Calculated properties

We ran DFT (r2SCAN) on K2RuONCl5 (potassium pentachloronitrosylruthenate) (Pnma) and found that its K 3p electron count per atom (filled states) is 6.0, its occupied K 3p band centre relative to the VBM is -12.49 eV, its Ru 4d electron count per atom (filled states) is 6.3, its occupied Ru 4d band centre relative to the VBM is -2.67 eV, its O 2p electron count per atom (filled states) is 3.9 and its occupied O 2p band centre relative to the VBM is -7.19 eV.
We ran DFT (r2SCAN) on ScCrRu4Ga2 (P4/mmm) and found that its Ga 4s electron count per atom (filled states) is 1.1, its occupied Ga 4s band center relative to the Fermi level is -7.12 eV, its Ga 4p electron count per atom (filled states) is 2.2 and its occupied Ga 4p band center relative to the Fermi level is -3.33 eV.
When Sr12Au6In (Im-3) is calculated with DFT (r2SCAN), the Au 5d electron count per atom (filled states) is 9.9, the occupied Au 5d band center relative to the Fermi level is -4.76 eV, the In 5s electron count per atom (filled states) is 1.7, the occupied In 5s band center relative to the Fermi level is -4.80 eV, the In 5p electron count per atom (filled states) is 3.6 and the occupied In 5p band center relative to the Fermi level is -0.80 eV.
We ran DFT (r2SCAN) on Sr6InGe2 (Immm) and found that its In 5s electron count per atom (filled states) is 1.7, its occupied In 5s band center relative to the Fermi level is -4.81 eV, its In 5p electron count per atom (filled states) is 3.4, its occupied In 5p band center relative to the Fermi level is -0.70 eV, its Ge 4s electron count per atom (filled states) is 1.7 and its occupied Ge 4s band center relative to the Fermi level is -7.49 eV.